Crystal	Symmetry	System	Theory	Result
tetragonal ZnHfN2 (110) surface	No. 122	8.3 Å film	DFT (r2SCAN)	ionization potential (IP) 4.02 eV
orthorhombic MoRu2Ni2	No. 42	-	DFT (PBEsol)	Debye temperature from elastic wave velocities 472.6 K
monoclinic Ni3Si4 (010) surface	No. 12	7.2 Å film	DFT (PBEsol)	work function Φ 5.05 eV
triclinic Cu3Ga3S4O2	No. 2	-	DFT (PBEsol)	theoretical E_gap 0.91 eV